When KCdPuCl6 (P-31c) is calculated with r2SCAN+rVV10 shifted to the HSE06 gap, the static index of refraction (electronic only) is 1.65, the ε_inf is 2.71, the n at 589 nm is 1.66, the zero-frequency electronic birefringence Δn(0) is 0.029, the Δn(589 nm) is 0.032 and the Abbe number is 52.
When C2H12F6N6Zr (P-1) is calculated with r2SCAN+rVV10 shifted to the HSE06 gap, the static index of refraction (electronic only) is 1.54, the ε_inf is 2.38, the n at 589 nm is 1.56, the zero-frequency electronic birefringence Δn(0) is 0.137, the Δn(589 nm) is 0.144 and the Abbe number is 59.
When B2AsP (I-42d) is calculated with r2SCAN shifted to the HSE06 gap, the static index of refraction (electronic only) is 2.93, the ε_inf is 8.56, the n at 589 nm is 3.08, the zero-frequency electronic birefringence Δn(0) is 0.009, the Δn(589 nm) is 0.009 and the direct absorption onset at α = 1 μm⁻¹ is 3.85 eV.
When CsAgDyCl5 (C2/c) is calculated with r2SCAN+rVV10 shifted to the HSE06 gap, the static index of refraction (electronic only) is 1.72, the ε_inf is 2.96, the n at 589 nm is 1.75, the zero-frequency electronic birefringence Δn(0) is 0.036, the Δn(589 nm) is 0.040 and the Abbe number is 37.
When SrCuSbTe3 (P21/m) is calculated with r2SCAN+rVV10 shifted to the HSE06 gap, the static index of refraction (electronic only) is 3.55, the ε_inf is 12.6, the n at 589 nm is 4.64, the zero-frequency electronic birefringence Δn(0) is 0.206, the Δn(589 nm) is 0.917 and the direct absorption onset at α = 1 μm⁻¹ is 1.53 eV.
When BaInF6 (P2/c) is calculated with r2SCAN shifted to the HSE06 gap, the static index of refraction (electronic only) is 1.61, the ε_inf is 2.60, the n at 589 nm is 1.67, the zero-frequency electronic birefringence Δn(0) is 0.294, the Δn(589 nm) is 0.404 and the Abbe number is 9.9.
We ran r2SCAN+rVV10 shifted to the HSE06 gap on Ca4P2Te (Fd-3m) and found that its static index of refraction (electronic only) is 2.29, its ε_inf is 5.23, its n at 589 nm is 2.50, its direct absorption onset at α = 1 μm⁻¹ is 2.91 eV, its calculated absorption onset energy minus bandgap is 0.63 eV and its direct absorption onset at α = 10 μm⁻¹ is 3.16 eV.
When Ba2Ir3SbO12 (C2) is calculated with r2SCAN shifted to the HSE06 gap, the static index of refraction (electronic only) is 3.03, the ε_inf is 9.17, the n at 589 nm is 3.42, the zero-frequency electronic birefringence Δn(0) is 0.796, the Δn(589 nm) is 1.592 and the direct absorption onset at α = 1 μm⁻¹ is 1.42 eV.